Simulation summary

Within r2SCAN+U+rVV10, FeBrCl2 (Imma, No. 74) is found to have a magnetic moment of 0.00 μB per atom. MnPd5Cu4 (P4/mmm, No. 123) was studied in r2SCAN meta-GGA, where its magnetic moment equals 0.00 μB per atom. Sc13Ag2 (P-1, No. 2) was studied in r2SCAN meta-GGA, where its magnetic moment equals 0.45 μB per atom. ZrPdGa (P-6m2, No. 187) was studied in r2SCAN meta-GGA, where its magnetic moment equals 0.00 μB per atom. PuPd6Hg (P4/mmm, No. 123) was studied in r2SCAN meta-GGA, where its magnetic moment equals 0.00 μB per atom. Within r2SCAN meta-GGA, Gd2Cu2O2TeSe (P4mm, No. 99) is found to have a magnetic moment of 0.00 μB per atom. CeCrSbO6 (P-31c, No. 163) was studied in r2SCAN+U, where its magnetic moment equals 0.00 μB per atom. Within r2SCAN+U, Rb3Ag2UCl9 (C2/m, No. 12) is found to have a magnetic moment of 0.13 μB per atom. Na2Ni2O5 (P1, No. 1) was studied in r2SCAN+U, where its magnetic moment equals 0.00 μB per atom. Within r2SCAN meta-GGA, K2PuF6 (Immm, No. 71) is found to have a magnetic moment of 0.44 μB per atom. Within r2SCAN meta-GGA, Na2PbNpF8 (Pmmm) is found to have a magnetic moment of 0.25 μB per atom. Within r2SCAN meta-GGA, Fe2Rh6Ir (C2/m, No. 12) is found to have a magnetic moment of 0.00 μB per atom. Within r2SCAN+rVV10, Ba4AgAl (P4/mmm) is found to have a magnetic moment of 0.00 μB per atom. Within r2SCAN+rVV10, Tl2AgU2Te6 (C2/m, No. 12) is found to have a magnetic moment of 0.00 μB per atom. Ta2Nb5Fe (Pbam) was studied in r2SCAN meta-GGA, where its magnetic moment equals 0.00 μB per atom. NiF3 (P2/m, No. 10) was studied in r2SCAN+U+rVV10, where its magnetic moment equals 0.50 μB per atom. Within r2SCAN meta-GGA, CrTiSe3 (P21/m) is found to have a magnetic moment of 0.80 μB per atom. Cs3CeCu2Cl9 (P-3m1, No. 164) was studied in r2SCAN+rVV10, where its magnetic moment equals 0.11 μB per atom. Within r2SCAN meta-GGA, Cu2CoGeS4 (I-42m, No. 121) is found to have a magnetic moment of 0.00 μB per atom. CaCoRuGe2 (I-4m2, No. 119) was studied in r2SCAN meta-GGA, where its magnetic moment equals 0.00 μB per atom. Within r2SCAN+U+rVV10, Mg2VI6 (P-31m, No. 162) is found to have a magnetic moment of 0.00 μB per atom. Rb2Cu3CoF12 (P-1) was studied in r2SCAN+U, where its magnetic moment equals 0.11 μB per atom. Within r2SCAN+rVV10, V(SO4)2Cl (C2/m, No. 12) is found to have a magnetic moment of 0.17 μB per atom. MnGaSe3 (Pnma, No. 62) was studied in r2SCAN meta-GGA, where its magnetic moment equals 0.80 μB per atom. Ca2FeO4 (I4/mmm, No. 139) was studied in r2SCAN+U, where its magnetic moment equals 0.57 μB per atom. CrBO3 (R-3c, No. 167) was studied in r2SCAN+U, where its magnetic moment equals 0.60 μB per atom. Within r2SCAN meta-GGA, Ti2MnIr2AuAl2 (P-4m2, No. 115) is found to have a magnetic moment of 0.00 μB per atom. Sr2FeNbO6 (P4/mmm, No. 123) was studied in r2SCAN+U, where its magnetic moment equals 0.00 μB per atom. Within r2SCAN+rVV10, Sr2ZnAl (R3m, No. 160) is found to have a magnetic moment of 0.04 μB per atom. Mn2SnTe4 (Pnma, No. 62) was studied in r2SCAN+rVV10, where its magnetic moment equals 0.00 μB per atom. Within r2SCAN+rVV10, AmI5 (Cm, No. 8) is found to have a magnetic moment of 1.00 μB per atom. Within r2SCAN+rVV10, Tl2ReI2Cl4 (C2/m, No. 12) is found to have a magnetic moment of 0.00 μB per atom.